β-LaSc$_{3}$B$_{4}$O$_{12}$ (R32)
functional: TASK
theoretical energy difference ΔE$_{g}$ between the smallest direct and fundamental band gaps in TASK: 0.00 eV

Sn$_{3}$Hf$_{5}$ (P6$_{3}$/mcm)
functional: r2SCAN
remark: −1.35 eV on another face
r2SCAN-calculated hydrogen adsorption energy ΔE_H: -1.55 eV

minium (Pb$_{3}$O$_{4}$)
functional: r²SCAN+rVV10
theoretical density: 8.88 g/cm3
energy above the convex hull of competing phases: -12 meV/atom
crystal binding energy relative to isolated atoms: 4.16 eV/atom
lab value: density 8.92 g/cm³ (tetragonal, 298 K), cohesive energy 3.3927 eV per atom (tetragonal, 0 K)

Cd$_{8}$Si$_{8}$Sb$_{15}$Te (C2)
functional: HSEsol
V/N: 29 Å³/atom

La3Co2Ga3 (Cmcm)
functional: r2SCAN
weighted surface energy of the Wulff shape: 0.88 J/m²
Wulff area ratio A$_{hkl}$/A$_{total}$ for the dominant form: 27 %
flatness of the Wulff construction: 1.056
Wulff shape elongation: 1.24
particle sphericity from the Wulff construction: 0.92
energy of formation for a particle 5 nanometres in size: -0.257 eV/atom

ReCaN$_{3}$ (C2/c)
functional: r2SCAN
compression modulus: 57 GPa

V$_{4}$NbTa$_{3}$O$_{20}$ (Pm)
functional: r2SCAN
theoretical density: 4.18 g/cm3
energy above the convex hull of competing phases: 0 meV/atom
crystal binding energy relative to isolated atoms: 6.56 eV/atom

Ga$_{3}$Sr$_{3}$Ge$_{2}$SbO$_{14}$ (P321), Li in an interstitial position
functional: the study of a defect (r²SCAN, against HSE06's band edges)
defect formation energy at mid-gap under the most favorable growth conditions: 0.14 eV
energy to form the interstitial from its elemental reservoir at a mid-gap Fermi level: -1.98 eV